Computed values

cesium gold silver chloride CsAuAgCl3 [Ama2, #40], ε_biax = +1.2% in the (001) plane by PBE => theoretical minimum direct band gap 2.027 eV